Computed values

HfZrO4 (space group Pc), Au replacing Hf (Au_{Hf}), polar o-phase, (001) planes stacked Hf/Zr/Hf/Zr, q = -3 | r²SCAN | Bader charge of O (one atom 2.1 Å from the defect's centre) -1.20 e | Bader charge of O (one atom 2.3 Å from the defect's centre) -1.19 e | Bader charge of O (mean over 2 atoms 2.4 Å from the defect's centre) -1.26 e | Bader charge of O (one atom 2.6 Å from the defect's centre) -1.29 e | Bader charge of O (one atom 2.8 Å from the defect's centre) -1.27 e | Bader charge of O (one atom 2.9 Å from the defect's centre) -1.30 e
cubic BAs (space group F-43m), Zn on B's site, charge -1 | r²SCAN | distance from Zn to As (the 4 nearest As) 2.27 Å | stretching force constant between Zn and As (the 4 nearest As) 10.4 eV/Å²
CoCp2 adsorbed on dried amorphous SiO2, with strained, exposed Si and 1.4 free OH per nm², coverage 0.69 per nm², intact | r²SCAN+rVV10 (remark: one small patch, and a learned potential made the glass; the surface is metastable, as it has a lower form) | shortest bond from adsorbate C to surface Si 2.06 Å | largest change in Co-C bond length on adsorption 0.195 Å | largest change in C-C bond length on adsorption 0.049 Å | largest change in C-H bond length on adsorption 0.011 Å
an isolated pair of neutral Nb and Tl atoms, lowest electronic state found, relative to the separate atoms | scalar-relativistic Hartree-Fock (remark: not checked against measurements) | interaction energy (0.8 Å apart) 740.0 eV | interaction energy (0.9 Å apart) 452.7 eV | interaction energy (1 Å apart) 285.7 eV
polar orthorhombic (Pca21) Hf0.5Zr0.5O2 with Er on 6.25% of the cation sites and compensating vacancies on 1.56% of the O sites, (001) film, +2% epitaxial strain, one Hf15Zr15Er2O63 SQS supercell | HSE06 on r²SCAN+rVV10 geometries (remark: not checked against measurements; 4f levels left out) | calculated band gap (counting any defect levels) 4.88 eV
gas-phase dissociative ionization e⁻ + ZnMe(OiPr) → ZnMe + OiPr⁺ (rearranged) + 2 e⁻ | ωB97M-V//ωB97X-D3(BJ) (remark: not checked against measurements; unsure, as CCSD(T) disagrees) | thermochemical threshold energy at 0 K 9.36 eV
solution-phase reaction HF + Ge(OH)3(OSiH3) → SiH3(OH) + GeF(OH)3 (solvent: water), 1 molar in pure water, molecules treated as undissociated, explicit solvent omitted | ωB97M-V/C-PCM//B3LYP-D4 (remark: checked against only a few measurements) | Gibbs energy of reaction at 25 °C -17.2 kJ/mol
a-InZnO (In:Zn = 5:1), O atom (bonded to 3 In; to 3 In and 1 Zn without the defect; 1.63 Å from the defect) at interstitial H (charge -1; as a hydroxyl; nearest metals Zn at 2.5 Å, In at 2.6 Å, In at 2.8 Å, In at 2.9 Å and In at 2.9 Å) | LAK on r²SCAN geometries (remark: such values missed their lab check; a learned potential made the glass; it may ionize in a larger cell; metals trap two of the electrons, and in HSE06 such forms are almost never as stable as charge +1; includes a lasting rearrangement of the glass) | quadrupole coupling C_Q of ¹⁷O 4.17 MHz